First-principles data

compound  space group  system  theory  remark  result
Si2N2O/Si(001)  -  Si atom (bonded to 4 Si at 2.35 to 2.38 Å; 9.0 Å into the Si from the interface) in a stack  hybrid DFT (HSE06)  one small model of the interface  IAO atomic charge of silicon in the electronic ground state 0.00 e
rutile TiO2 with 1 N for O and 1 interstitial H in 16 formula units  -  lowest arrangement found, stress-free, space group Cm  r2SCAN+rVV10  not checked against measurements; the rutile cell can't hold a distortion that may lower it  fraction of O character at the top of the valence band 0.96; CBM Ti fraction 0.95; CBM O fraction 0.05
t-ZrO2:Sc (P42/nmc) with 12.5% Sc on the cation sublattice and 3.12% charge-compensating V_O on the O sublattice  -  unstressed, disorder represented by a single Zr28Sc4O62 quasirandom cell  DFT (r2SCAN)  not checked against measurements  short lattice constant of the pseudocubic cell 5.089 Å; intermediate pseudocubic lattice parameter 5.091 Å; largest pseudocubic lattice parameter 5.174 Å
amorphous phase of InGaZnO4 (3 K/ps quench)  -  O atom (of those within 4 Å) whose 1s level changes most at interstitial H (charge -1)  r2SCAN ΔSCF  not checked against measurements; a learned potential made the glass; most sites include a lasting rearrangement of the glass; most sites probably have a lower form  dispersion (1 s.d.) of oxygen 1s core-level shifts among 28 sites 0.40 eV
reaction TeOCl(g) + e⁻ → TeCl⁻(g) + O(g)  -  -  ωB97M-V//ωB97X-D3(BJ)  not checked against measurements  0 K thermochemical threshold energy 1.16 eV
t-HfO2:Dy (P42/nmc) with 12.5% Dy on the cation sublattice and 3.12% charge-compensating V_O on the O sublattice  -  unstressed, disorder represented by a single Hf28Dy4O62 quasirandom cell  DFT (r2SCAN)  the same calculation in r2SCAN+rVV10 missed its lab check; the tetragonal cell is distorted, and is tetragonal only on average  relative energy (polar Pca2_1 phase = 0) -5.1 meV per formula unit
heavily Sb-doped Si3Ge (P-4m2) with 0.694% substitution on the Si sublattice (2.5×10²⁰ cm⁻³)  -  ordered alloy, periodic array of neutral dopants, site beside 2 Si and 2 Ge, at the undoped r2SCAN lattice, site symmetry mm2, no spin-orbit coupling  LAK on r2SCAN geometries  the same calculation in HSE06 missed its lab check; another form is close in energy, and other methods may prefer it; the sampled k-points may miss some valleys  electron effective mass from the plasma frequency (undoped host in jellium, same n) 0.450 m_e; unscreened plasma energy ħω_p of the undoped host at the same electron density in jellium 0.877 eV
gaseous In(OiPr)2⁺  -  singlet, cation of: diisopropoxoindium  ωB97X-D3(BJ)  the ion is at best metastable  ZPE 5.340 eV
PtAl  P213, #198  Pt vacancy defect (Vac_Pt)  RPBE + defect scattering theory  not checked against measurements; only the initial slope, as a whole at.% may add far less; spin-orbit coupling would change it  specific residual resistivity (dilute limit) 44.1 μΩ cm per at.%
Mg-doped polar orthorhombic ZrO2 (Pca2₁) with Mg on 3.12% of cation sites and charge-compensating vacancies on 1.56% of O sites  -  (111) film, -2% biaxial strain, Zr31MgO63 SQS cell, single domain, axis 1 = long axis, axis 3 ∥ P (fluorite reference)  DFT (LDA)  not checked against measurements  stiffness coefficient C11 420 GPa; stiffness coefficient C22 394 GPa; stiffness coefficient C33 367 GPa; stiffness coefficient C23 137 GPa; stiffness coefficient C13 145 GPa; stiffness coefficient C12 185 GPa
cubic yttrium oxide  -  Cu on the Y site (Cu_Y), site 8a, first coordination shell 6 × O, average site–O distance 2.28 Å  DFT (r2SCAN)  -  shortest Cu–O bond length, q = -1 2.10 Å; off-center displacement of Cu (charge state -1) 0.01 Å; shortest Cu–O bond length, q = -2 1.87 Å; off-center displacement of Cu (charge state -2) 1.16 Å
a shorted capacitor of wurtzite Al0.67Sc0.33N (0001) between Hf(0001) electrodes  -  8 cation planes thick, ordered alloy with zigzag chains of the rarer cation, hcp Hf strained to fit the film, single domain  PBEsol in Quantum ESPRESSO on r2SCAN+rVV10 geometries  not checked against measurements; an interface reacted; a band edge is near the Fermi level in r2SCAN+rVV10, so carriers may spill into the film  electric field across the film thickness (negative when opposing the polarisation) 3.9 MV/cm
YNi2P2  I4/mmm, #139  after r2SCAN structural relaxation  LAK  -  average Fermi velocity 5.67 ×10⁵ m/s
gallium-doped Al0.67Sc0.33N, rocksalt phase, doping level 50% of cation sites  -  unstressed, disorder represented by a single Ga24Sc16Al8N48 quasirandom cell  DFT (LDA)  -  a-axis length 4.253 Å
oxygen vacancy (V_O) close to the interface between amorphous HfO2 and amorphous In3GaZn2O8  -  1.4 Å into the amorphous HfO2 from interface 2, total charge 0, reaction: the O vacancy + H2 → 2 H on its cations  r2SCAN+rVV10  one path at one site in one model; the H2 is bound to the site; the start is hardly a minimum; not checked against measurements  E_TS − E_IS 0.02 eV; reaction energy (negative = exothermic) -1.23 eV
Si(111) capped by a monolayer of H, one on each topmost Si  -  etch step (*Si)Ge(OH)3 + H2O(g) → *SiH + Ge(OH)4(g) (H2O breaking the last Ge-Si back bond), 1.15 nm² supercell  transition-state theory on ωB97M-V//r2SCAN+rVV10 with a CCSD(T) cluster correction  r2SCAN+rVV10 missed its lab check on barriers  log10 of the reaction rate per free site (s⁻¹) from the gas at 1 Torr and 25 °C -27.7; log10 of the reaction rate per free site (s⁻¹) from the gas at 1 Torr and 250 °C -15.2; log10 of the reaction rate per free site (s⁻¹) from the gas at 1 Torr and 600 °C -8.4; log10 of the first-order rate constant in s⁻¹ for reaction of the adsorbed reactant at 25 °C -23.8; log10 of the first-order rate constant in s⁻¹ for reaction of the adsorbed reactant at 250 °C -8.6; log10 of the first-order rate constant in s⁻¹ for reaction of the adsorbed reactant at 600 °C -0.5
bare monoclinic-phase HfO2 (-111) substrate  -  surface Hf atom (bonded to 6 O, and to Cl of the adsorbate; 1.4 Å below the adsorbate-free surface's top heavy atom; one of 4 alike) beside intact adsorbed HfCl4, at a coverage of 0.76/nm²  r2SCAN ΔSCF on r2SCAN+rVV10 geometries  its lab check passed, but had no case like this; partly dissociated, with a bond stretched by over 18%; its calibration, in a metal, may not carry over; less sure for a transition metal in a compound  binding energy E_b of the hafnium 4f7/2 level with respect to the vacuum level of the surface without adsorbates (calibrated to one measured line) 21.60 eV
Si monovacancy on C49 ZrSi2(130) with Si termination  -  bulk-truncated surface, most stable termination  DFT (r2SCAN)  this method missed its lab check on pure metals' adatoms; this ideal face wouldn't be stable in equilibrium  migration energy barrier in the [001] direction 0.17 eV
Ru(0001) (clean surface)  -  C atom (in C3H9Si; bonded to 3 H and Si; one of 3 alike) of the adsorbed product of the step SiMe3(NMe2) → SiMe3* + NMe2*, at a coverage of 0.99/nm²  RPBE ΔSCF on r2SCAN+rVV10 geometries  its lab check passed, but had no case like this; the product may have lower forms  C 1s BE (vs. E_F, one-point calibration to experiment) 283.40 eV
amorphous SiO2 with 4.1 OH per nm²  -  C atom (in a molecule with no bond to the surface; bonded to 3 H and C; one of 3 alike) of intact adsorbed dicobalt hexacarbonyl tert-butylacetylene, coverage 0.69 per nm²  HSE06 ΔSCF on r2SCAN+rVV10 geometries  its lab check passed, but had no case like this; one small patch, and a learned potential made the glass; the surface is metastable, as it has a lower form  binding energy E_b of the carbon 1s level with respect to the vacuum level of the surface without adsorbates (calibrated to one measured line) 289.28 eV
Al(CH3)2Cl adsorbate on Rh(111)  -  -  rev-vdW-DF2  some starts fell apart, so it may be short-lived  shortest adsorbate-to-substrate Al–Rh bond distance 2.45 Å; shortest adsorbate-to-substrate C–Rh bond distance 2.18 Å; d(Al–C) in the adsorbate 2.27 Å; d(Al–Cl) in the adsorbate 2.13 Å
gaseous Nb(SH)  -  name: (sulfanyl)niobium  ωB97M-V//ωB97X-D3(BJ)  not checked against measurements  vertical IP 6.93 eV; adiabatic ionization potential 6.91 eV; EA_vert 0.89 eV
4-layer MoSe2 with AbA BaB AbA BaB stacking  -  bottom-up stacking notation, uppercase anions  r2SCAN+rVV10  not checked against measurements  absolute Γ-point VBM position (referenced to the vacuum above) -5.255 eV; layer 1 contribution to the VBM (layers counted from the bottom) 10 %; layer 2 contribution to the VBM (layers counted from the bottom) 40 %; layer 3 contribution to the VBM (layers counted from the bottom) 40 %; layer 4 contribution to the VBM (layers counted from the bottom) 10 %; CB edge position (0.56 of the way from the zone centre to K) vs. top vacuum level -4.140 eV
gas-phase dissociation In(hmds) → In + hmds  -  hmds: bis(trimethylsilyl)amido  B2GP-PLYP-D3(BJ)//ωB97X-D3(BJ)  not checked against measurements  dissociation energy at 0 K 3.73 eV